## Li4B3C (P-3m1)
r²SCAN+rVV10 results
E_form: -0.19 eV/atom

## TaNbSe (P4/nmm)
r²SCAN+D4 results
E_form: -0.62 eV/atom

## Au2Cd2In (P-3m1), no spin
r2SCAN meta-GGA results
E_form: -0.24 eV/atom

## CsTaMoO6 (Imma), no spin
r2SCAN meta-GGA results
E_form: -2.59 eV/atom

## Rb2LiAlF6 (R-3m)
r2SCAN meta-GGA results
E_form: -3.47 eV/atom

## NaNbS2 (P6_3/mmc)
r2SCAN meta-GGA results
E_form: -1.43 eV/atom

## PtCuB (R3m)
r²SCAN+rVV10 results
E_form: 0.03 eV/atom

## PbCr2Se4 (P2/m)
r2SCAN meta-GGA results
E_form: -0.74 eV/atom

## K2BaHgBi2 (Pmc2_1)
r²SCAN+rVV10 results
E_form: -0.68 eV/atom

## Ta2B2O7(C2O4) (Amm2)
r²SCAN+rVV10 results
E_form: -2.30 eV/atom

## Sr2ZrTiO6 (P4/mmm)
r2SCAN meta-GGA results
E_form: -3.47 eV/atom

## Y2BiO2 (I4/mmm)
r²SCAN+rVV10 results
E_form: -2.99 eV/atom